DFT results

HSE predicts that the (010) surface of Ba3Ag2Sn2 [C2/m] (7.4 Å film) has a density of states within about 0.2 eV of the Fermi energy of 0.553 states/eV per atom.